Calculated properties

When the (10-10) 180° domain wall in wurtzite BN (zigzag inversion domain boundary of IDB* type, (0001) biaxial strain of -2%) is calculated with DFT (PBEsol) (remark: not checked against measurements; the path didn't fully converge), the areal energy barrier for rigid domain-wall motion by one step is 1666.7 mJ/m².